- A15 niobium-germanium (No. 223), W at the Nb position, substitution level 1/24: DFT-PBE (remark: doubtful) density of electronic states g(E) within roughly 0.4 eV on either side of the Fermi level 0.975 states/eV per atom
- Cd1 Te2 Zn1 (No. 122): DFT-PBE theoretical smallest valence-to-conduction band gap at the same k-point 0.794 eV
- Ga4C (R-3m), neutral Ga vacancy (4-fold site), 30-atom cell: DFT-PBE maximum change in position of a host atom 0.424 angstrom
- Ge1 Si1 W1 (No. 107), (1 1 0) facet, slab thickness = 6.9 Å: DFT-PBE vacuum work function 4.33 eV
- C49 TiSi2 (Cmcm), (001) surface, 8.9 Å film: DFT-PBEsol mean nearest-neighbor separation 2.465 angstrom, separation of the film's two opposite outermost atomic planes 7.339 angstrom, closest atom–atom distance 2.368 angstrom
- Ge1 Mg5 (No. 155): SCAN (remark: doubtful) density of electronic states g(E) within roughly 0.4 eV on either side of the Fermi level 0.449 states/eV per atom
- Al1 As1 Ga1 N1 (No. 160), Pb at the Ga position, substitution level 1/7: DFT-PBE lattice constant a 3.491 angstrom, c lattice constant 19.12 angstrom, ⟨d$_{NN}$⟩ at the dopant site 2.648 angstrom, lattice volume change on a per-atom basis 1.245 %
- C3 Hf2 N1 Zr2 (No. 166), Bi at the Hf position, substitution level 1/8: DFT (LDA) (remark: doubtful: it includes the strain energy of another functional's geometry) ΔE$_{sub}$ 7.29 eV
- Pb1 Pd1 Sr4 (No. 31), (1 0 0) facet, slab thickness = 8.0 Å: DFT-PBE specific surface energy 0.41 J/m^2
- SrCaBa2Zr4O12 (I4/mmm): r²SCANh (remark: doubtful: it includes the strain energy of another functional's geometry) SrBaZr$_{2}$O$_{6}$–CaBaZr$_{2}$O$_{6}$ mixing energy (P4/mmm endmembers as reference) 0.365 meV/atom
- In3 N4 Sc1 (No. 221): PET-MAD-S 1.6 (machine-learned potential) modulus of rigidity (Hill average) 112.7 GPa, Young's modulus (Voigt–Reuss–Hill average) 280.6 GPa, InN–ScN mixing energy (Fm-3m endmembers as reference) 55.61 meV/atom, ν$_{VRH}$ 0.245, speed of sound (longitudinal, polycrystalline) 6.653 km s⁻¹, shear sound speed (polycrystalline) 3.868 km s⁻¹
- AgAl6 (C2/m), neutral Ag-on-Al antisite (next to 2 Ag and 10 Al), 28-atom cell, Al-rich: DFT-PBEsol defect formation enthalpy ΔH$_{f}$ -0.11 eV